Computed values

With DFT-r2SCAN, we obtain for BaCa2Ti2H14 (I4/mmm) a G-modulus of 41 GPa and an elastic modulus of 99 GPa.